Computed values

Q: What does GW (G₀W₀@r2SCAN) give for bixbyite In2O3 (-1.2% (001) biaxial strain)?
A: The calculated smallest valence-to-conduction band gap at the same k-point is 2.079 eV.
As measured, unstrained In2O3 (cubic, Ia-3) has a band gap of 2.8 eV (direct).

Task: estimate the HSE06 result for K2NaLiSSe (Pmm2) (-1% biaxial strain in the (100) plane).
Answer: calculated smallest valence-to-conduction band gap at the same k-point 3.534 eV

Task: estimate the rSCAN result for NaH2N (P-421m, no. 113) (-1% (001) biaxial strain).
Answer: calculated smallest valence-to-conduction band gap at the same k-point 3.067 eV

Task: estimate the GW (G₀W₀@HSE06) result for CaGeO3 perovskite (Pnma) (-0.75% biaxial strain in the (100) plane).
Answer: calculated smallest valence-to-conduction band gap at the same k-point 5.221 eV

Task: estimate the HSE06 result for SnGeSe4 (C2) (-3% uniaxial strain along [100]).
Answer: calculated smallest valence-to-conduction band gap at the same k-point 2.424 eV, strain energy 1.212 meV per atom and uniaxial stress (tension positive) -0.419 GPa

Q: What does r2SCAN+D3(BJ) give for Zn2SnO4 (Imma, no. 74)?
A: The calculated smallest valence-to-conduction band gap at the same k-point is 0.664 eV.

Task: estimate the HSE06 result for GaAl5Sb6 (P3m1, no. 156).
Answer: calculated smallest valence-to-conduction band gap at the same k-point 1.371 eV

Task: estimate the PBEsol result for BeZnSn2Sb3P (P1) (remark: doubtful: the gap is so narrow that the bands may be crossed or inverted).
Answer: calculated smallest valence-to-conduction band gap at the same k-point 0.254 eV

Q: What does r2SCAN+D3(BJ) give for Na2ZnSiSe4 (I-42m, no. 121)?
A: The calculated smallest valence-to-conduction band gap at the same k-point is 2.487 eV.

Q: What does HSE06 give for PbGe3O8 (P2/m) (on the lattice of SnGe3O8)?
A: The calculated smallest valence-to-conduction band gap at the same k-point is 2.547 eV.

Task: estimate the DSH+SOC result for SbN2F5 (Immm, no. 71).
Answer: calculated smallest valence-to-conduction band gap at the same k-point 11.23 eV

Q: What does WC give for ordered Mg0.5Hg0.5S (P-4m2, no. 115) (uniaxial [100] strain of -1%)?
A: The calculated smallest valence-to-conduction band gap at the same k-point is 1.074 eV.